First-principles data

At the PBEsol level, InGa2AlO6 in R-3 (+0.75% biaxial strain in the (0001) plane) shows a calculated band gap of 2.45 eV.
At the HSE06 level, trigonal As4Ca3Cd2Cu2 in P-3m1, No. 164 shows a calculated band gap of 0.91 eV.
According to DD-PBE0, tetragonal Al4As4BSb in I-4m2, No. 119 ([100], [001] shear strain component = +3%) has a calculated band gap of 0.87 eV.
At the HSE12 level, monoclinic ordered Sn0.25Si0.75 in P2/m, No. 10 shows a calculated band gap of 0.81 eV.